DFT results

At the PBEsol level, the band of the O-H stretch of weakly hydrogen-bonded OH bonded to Si (the higher in wavenumber of 2 such; 2 modes per cell) at the reacting site before the step O-H* + SiMe3(OEt) → O-SiMe2(OEt)* + CH4 on α-cristobalite SiO2(101) with 4.9 single silanols per nm² (1.6 nm² cell) (remark: not checked against measurements; rough, from few k-points) shows an in-plane infrared intensity I<sub>x</sub> + I<sub>y</sub> per cell of 790 km/mol.